Simulation summary

crystal; symmetry; case; functional; surface energy [J/m²]
tetragonal As4 Mn1 Sr4; P4_2/nmc; (210) slab; DFT-r2SCAN; 0.61
Y4C5; Pbam; (110) surface; r2SCAN+rVV10; 1.33